HSE06 on r2SCAN geometries predicts that an O atom (bonded to 2 In and 1 Zn at 1.91 to 2.09 Å) in low-density a-InGaZnO4 (ρ = 5.24 g/cm³) (melt-quench model no. 5, without defects) (remark: such values missed their lab check; a learned potential made the glass) has a ¹⁷O quadrupole coupling C_Q (eQV_zz/h) of 3.37 MHz.